Task: estimate the PET-MAD-S 1.6 (machine-learned potential) result for orthorhombic Rb$_{2}$NaAgTiSe$_{4}$ in C222 (remark: doubtful: the cell and its end members may not have kept one structure).
Answer: energy of mixing ΔE$_{mix}$ (reference states: Rb$_{2}$Ag$_{2}$TiSe$_{4}$ and Rb$_{2}$Na$_{2}$TiSe$_{4}$, both in space group C222) -9.636 meV per atom